Simulation summary

r²SCAN+rVV10 predicts that HfCl4 adsorbed on bare α-quartz SiO2(0001), closed by siloxane bridges (coverage 0.70 per nm², intact) has a distortion energy of the surface on adsorption of 0.01 eV, an adsorbate distortion energy of 0.01 eV, an interaction energy (E_int) of the distorted fragments, adsorbate and surface of -0.41 eV, a dispersion component of the adsorption energy from the nonlocal correlation functional of -0.29 eV, an adsorption-induced change in zero-point energy of 0.01 eV and a maximum harmonic frequency of the adsorbate of 397 1/cm.

r²SCAN+rVV10 predicts that SiHMe3 adsorbed on TiN(111), with a full layer of O in the places of the next N, and H on one O in three (not dissociated, surface concentration 1.08E14 cm-2) (remark: an idealized termination) has a distortion energy of the surface on adsorption of 0.00 eV, an adsorbate distortion energy of 0.04 eV, an interaction energy (E_int) of the distorted fragments, adsorbate and surface of -0.55 eV and a dispersion component of the adsorption energy from the nonlocal correlation functional of -0.33 eV.

r²SCAN+rVV10 predicts that SF6 adsorbed on the clean Mo(110) surface (not dissociated, surface concentration 0.89E14 cm-2) (remark: at best metastable, as a reacted form is lower in r2SCAN+rVV10) has a distortion energy of the surface on adsorption of 0.00 eV, an adsorbate distortion energy of 0.00 eV, an interaction energy (E_int) of the distorted fragments, adsorbate and surface of -0.28 eV and a dispersion component of the adsorption energy from the nonlocal correlation functional of -0.23 eV.

r²SCAN+rVV10 gives SiMe3(OEt) adsorbed on Si(100)-(2×1), with one OH and one H on each dimer, and every OH on the same side of the row (not dissociated, surface concentration 0.85E14 cm-2) a distortion energy of the surface on adsorption of 0.24 eV, an adsorbate distortion energy of 0.08 eV, an interaction energy (E_int) of the distorted fragments, adsorbate and surface of -1.06 eV and a dispersion component of the adsorption energy from the nonlocal correlation functional of -0.33 eV.

r²SCAN+rVV10 predicts that adsorbed B2H6 on β-Si3N4(0001) with surface densities of 6.0 nm⁻² NH2 and 6.0 nm⁻² NH (not dissociated, surface concentration 0.67E14 cm-2) has a distortion energy of the surface on adsorption of 0.01 eV, an adsorbate distortion energy of 0.01 eV, an interaction energy (E_int) of the distorted fragments, adsorbate and surface of -0.35 eV and a dispersion component of the adsorption energy from the nonlocal correlation functional of -0.17 eV.

r²SCAN+rVV10 gives 1,3-dimethylimidazol-2-ylidene adsorbed on bare W(110) (not dissociated, surface concentration 0.88E14 cm-2) a distortion energy of the surface on adsorption of 0.28 eV, an adsorbate distortion energy of 3.74 eV, an interaction energy (E_int) of the distorted fragments, adsorbate and surface of -8.14 eV and a dispersion component of the adsorption energy from the nonlocal correlation functional of -0.77 eV.

r²SCAN+rVV10 gives H2Se adsorbate on non-crystalline Al2O3 with an areal density of 7.2 OH groups per nm² (not dissociated, surface concentration 0.90E14 cm-2) (remark: one small patch, and a learned potential made the glass; the surface is metastable, as it has a lower form) a distortion energy of the surface on adsorption of 0.04 eV, an adsorbate distortion energy of 0.02 eV, an interaction energy (E_int) of the distorted fragments, adsorbate and surface of -0.64 eV, a dispersion component of the adsorption energy from the nonlocal correlation functional of -0.13 eV, an adsorption-induced change in zero-point energy of 0.06 eV and a maximum harmonic frequency of the adsorbate of 2247 1/cm.

r²SCAN+rVV10 gives amorphous HfO2 with 6.7 F per nm², with adsorbed PH3 (not dissociated, surface concentration 0.84E14 cm-2) (remark: one small patch, and a learned potential made the glass; the surface is metastable, as it has a lower form; a bond of the surface opens) a distortion energy of the surface on adsorption of 0.19 eV, an adsorbate distortion energy of 0.08 eV, an interaction energy (E_int) of the distorted fragments, adsorbate and surface of -1.14 eV, a dispersion component of the adsorption energy from the nonlocal correlation functional of -0.15 eV, an adsorption-induced change in zero-point energy of 0.09 eV and a maximum harmonic frequency of the adsorbate of 2490 1/cm.

r²SCAN+rVV10 gives adsorbed Si2Cl6 on unpassivated Ge(100) with a p(2×2) buckled-dimer reconstruction (not dissociated, surface concentration 0.78E14 cm-2) (remark: at best metastable, as a reacted form is lower in r2SCAN+rVV10) a distortion energy of the surface on adsorption of 0.43 eV, an adsorbate distortion energy of 2.47 eV, an interaction energy (E_int) of the distorted fragments, adsorbate and surface of -3.59 eV and a dispersion component of the adsorption energy from the nonlocal correlation functional of -0.57 eV.

r²SCAN+rVV10 gives 1,3-dimethylimidazol-2-ylidene adsorbed on bare Ru(0001) (coverage 0.99 per nm², intact) a distortion energy of the surface on adsorption of 0.66 eV, an adsorbate distortion energy of 2.54 eV, an interaction energy (E_int) of the distorted fragments, adsorbate and surface of -6.33 eV and a dispersion component of the adsorption energy from the nonlocal correlation functional of -0.82 eV.

r²SCAN+rVV10 predicts that SiH2I2 adsorbed on Ir(111), with a quarter layer of O in fcc hollows (2×2) (coverage 0.98 per nm², intact) (remark: at best metastable, as a reacted form is lower in r2SCAN+rVV10) has a distortion energy of the surface on adsorption of 0.32 eV, an adsorbate distortion energy of 1.41 eV, an interaction energy (E_int) of the distorted fragments, adsorbate and surface of -3.12 eV, a dispersion component of the adsorption energy from the nonlocal correlation functional of -0.55 eV, an adsorption-induced change in zero-point energy of 0.02 eV and a maximum harmonic frequency of the adsorbate of 2239 1/cm.

r²SCAN+rVV10 predicts that BCl3 adsorbed on bare Cu(100) (coverage 0.99 per nm², intact) has a distortion energy of the surface on adsorption of 0.08 eV, an adsorbate distortion energy of 1.75 eV, an interaction energy (E_int) of the distorted fragments, adsorbate and surface of -2.87 eV, a dispersion component of the adsorption energy from the nonlocal correlation functional of -0.47 eV, an adsorption-induced change in zero-point energy of -0.02 eV and a maximum harmonic frequency of the adsorbate of 669 1/cm.

r²SCAN+rVV10 predicts that SiH4 adsorbed on GaN(0001) with 3/4 ML F (three F per four top Ga atoms) (not dissociated, surface concentration 0.95E14 cm-2) (remark: the slab has an unscreened polarization field; at best metastable, as a reacted form is lower in r2SCAN+rVV10; a bond of the surface opens) has a distortion energy of the surface on adsorption of 0.29 eV, an adsorbate distortion energy of 0.11 eV, an interaction energy (E_int) of the distorted fragments, adsorbate and surface of -1.17 eV, a dispersion component of the adsorption energy from the nonlocal correlation functional of -0.19 eV, an adsorption-induced change in zero-point energy of 0.07 eV and a maximum harmonic frequency of the adsorbate of 2308 1/cm.

r²SCAN+rVV10 predicts that H2O2 on an initially clean (10-10) surface of AlN (not dissociated, surface concentration 1.08E14 cm-2) (remark: at best metastable, as a reacted form is lower in r2SCAN+rVV10) has a distortion energy of the surface on adsorption of 0.16 eV, an adsorbate distortion energy of 0.34 eV, an interaction energy (E_int) of the distorted fragments, adsorbate and surface of -2.38 eV, a dispersion component of the adsorption energy from the nonlocal correlation functional of -0.16 eV, an adsorption-induced change in zero-point energy of 0.01 eV and a maximum harmonic frequency of the adsorbate of 3750 1/cm.

r²SCAN+rVV10 predicts that TiCl4 on an initially clean (110) surface of GaP (not dissociated, surface concentration 0.80E14 cm-2) has a distortion energy of the surface on adsorption of 0.68 eV, an adsorbate distortion energy of 2.84 eV, an interaction energy (E_int) of the distorted fragments, adsorbate and surface of -4.64 eV, a dispersion component of the adsorption energy from the nonlocal correlation functional of -0.46 eV, an adsorption-induced change in zero-point energy of 0.01 eV and a maximum harmonic frequency of the adsorbate of 424 1/cm.

r²SCAN+rVV10 gives SOCl2 on an initially clean (111) surface of CoSi2, topmost layers Si-Co-Si (not dissociated, surface concentration 0.91E14 cm-2) (remark: at best metastable, as a reacted form is lower in r2SCAN+rVV10) a distortion energy of the surface on adsorption of 0.50 eV, an adsorbate distortion energy of 0.09 eV, an interaction energy (E_int) of the distorted fragments, adsorbate and surface of -1.42 eV, a dispersion component of the adsorption energy from the nonlocal correlation functional of -0.38 eV, an adsorption-induced change in zero-point energy of 0.03 eV and a maximum harmonic frequency of the adsorbate of 1219 1/cm.

r²SCAN+rVV10 gives CF4 on fluorinated monoclinic ZrO2(-111) with 18.0 F/nm² (not dissociated, surface concentration 0.75E14 cm-2) (remark: the surface is metastable, as it has a lower form) a distortion energy of the surface on adsorption of 0.02 eV, an adsorbate distortion energy of 0.01 eV, an interaction energy (E_int) of the distorted fragments, adsorbate and surface of -0.34 eV, a dispersion component of the adsorption energy from the nonlocal correlation functional of -0.21 eV, an adsorption-induced change in zero-point energy of 0.02 eV and a maximum harmonic frequency of the adsorbate of 1262 1/cm.

r²SCAN+rVV10 predicts that MeOH adsorbed on bare C54-TiSi2(001) (not dissociated, surface concentration 0.64E14 cm-2) (remark: the thin slab distorts; the surface is metastable, as it has a lower form) has a distortion energy of the surface on adsorption of 0.05 eV, an adsorbate distortion energy of 0.02 eV, an interaction energy (E_int) of the distorted fragments, adsorbate and surface of -1.25 eV, a dispersion component of the adsorption energy from the nonlocal correlation functional of -0.19 eV, an adsorption-induced change in zero-point energy of 0.05 eV and a maximum harmonic frequency of the adsorbate of 3675 1/cm.

r²SCAN+rVV10 predicts that adsorbed N atom on the bare (111) surface of rhodium (coverage of 1.01 nm⁻²) has a distortion energy of the surface on adsorption of 0.24 eV, an interaction energy (E_int) of the distorted fragments, adsorbate and surface of -5.59 eV, a dispersion component of the adsorption energy from the nonlocal correlation functional of -0.12 eV, an adsorption-induced change in zero-point energy of 0.09 eV and a maximum harmonic frequency of the adsorbate of 533 1/cm.

r²SCAN+rVV10 predicts that Si2H6 on fluorinated wurtzite ZnO(10-10), surface F density 11.9 × 10¹⁴ cm⁻² (not dissociated, surface concentration 0.75E14 cm-2) (remark: the surface is metastable, as it has a lower form; at best metastable, as a reacted form is lower in r2SCAN+rVV10) has a distortion energy of the surface on adsorption of 0.12 eV, an adsorbate distortion energy of 0.03 eV, an interaction energy (E_int) of the distorted fragments, adsorbate and surface of -0.69 eV and a dispersion component of the adsorption energy from the nonlocal correlation functional of -0.30 eV.

r²SCAN+rVV10 gives WCl6 on an initially clean (110) surface of RuAl (not dissociated, surface concentration 1.00E14 cm-2) (remark: at best metastable, as a reacted form is lower in r2SCAN+rVV10) a distortion energy of the surface on adsorption of 0.16 eV, an adsorbate distortion energy of 0.42 eV, an interaction energy (E_int) of the distorted fragments, adsorbate and surface of -3.57 eV and a dispersion component of the adsorption energy from the nonlocal correlation functional of -0.64 eV.

r²SCAN+rVV10 gives Ru(acac)3 on clean Co(0001) (not dissociated, surface concentration 0.68E14 cm-2) a distortion energy of the surface on adsorption of 0.55 eV, an adsorbate distortion energy of 4.12 eV, an interaction energy (E_int) of the distorted fragments, adsorbate and surface of -7.02 eV and a dispersion component of the adsorption energy from the nonlocal correlation functional of -1.66 eV.

r²SCAN+rVV10 predicts that CF2 adsorbed on Si0.5Ge0.5(100) with OH on the Si and H on the Ge of each dimer, on alternate sides of the row (not dissociated, surface concentration 0.82E14 cm-2) (remark: one random arrangement of the alloy; at best metastable, as a reacted form is lower in r2SCAN+rVV10) has a distortion energy of the surface on adsorption of 0.80 eV, an adsorbate distortion energy of 0.13 eV, an interaction energy (E_int) of the distorted fragments, adsorbate and surface of -1.49 eV, a dispersion component of the adsorption energy from the nonlocal correlation functional of -0.15 eV, an adsorption-induced change in zero-point energy of 0.07 eV and a maximum harmonic frequency of the adsorbate of 1088 1/cm.

r²SCAN+rVV10 gives Ta(NMe2)5 adsorbed on hydroxylated rutile SnO2(110), with 4.7 terminal OH and 4.7 bridging OH per nm² (not dissociated, surface concentration 0.78E14 cm-2) (remark: the gap nearly closes, so it's sensitive to the cell and method) a distortion energy of the surface on adsorption of 0.03 eV, an adsorbate distortion energy of 0.09 eV, an interaction energy (E_int) of the distorted fragments, adsorbate and surface of -1.06 eV and a dispersion component of the adsorption energy from the nonlocal correlation functional of -0.72 eV.